First-principles data

Within GGA-PBEsol, ordered In0.4Al0.6P0.8As0.2 in R3m is found to have a calculated band gap E_g of 1.27 eV. Within GW (G0W0 from PBE), SnSi3 in P-4m2 (+1% biaxial strain in the (110) plane) is found to have a calculated band gap E_g of 0.52 eV.